First-principles data

- AuAg (P-6m2): EAM (force field) bulk modulus K 137 GPa
- Mo4 S3 Se4 Te1 (No. 6): PET-OMAD-S+D3(BJ) (machine-learned potential) bulk modulus K 75 GPa